r2SCAN meta-GGA gives a Zn atom (bonded to 4 O; 3.32 Å from the defect) at an O vacancy holding one H (charge -1; as H on metal; the missing O was bonded to 4 Zn; nearest metals Zn at 1.7 Å, Zn at 1.7 Å, Zn at 1.9 Å, Zn at 2.3 Å and Zn at 3.2 Å) in amorphous In-Zn-O with In:Zn = 1:2 (remark: such values missed their lab check; a learned potential made the glass; it may ionize in a larger cell; metals trap two of the electrons, and in HSE06 such forms are almost never as stable as charge +1; the sign means little, as η is near 1) a ⁶⁷Zn NMR quadrupolar coupling parameter C_Q of -26.9 MHz and an electric-field-gradient (EFG) asymmetry η of 0.96.
r2SCAN meta-GGA gives a Zn atom (bonded to 4 O; 2.79 Å from the defect) at an O vacancy (charge +2; the missing O was bonded to 1 In and 2 Ga; nearest metals Ga at 2.3 Å, Ga at 2.4 Å, In at 2.6 Å, Zn at 2.8 Å and Ga at 3.1 Å) in amorphous In-Ga-Zn-O (In:Ga:Zn = 2:3:1) (remark: such values missed their lab check; a learned potential made the glass; includes a lasting rearrangement of the glass) a ⁶⁷Zn NMR quadrupolar coupling parameter C_Q of 17.7 MHz and an electric-field-gradient (EFG) asymmetry η of 0.66.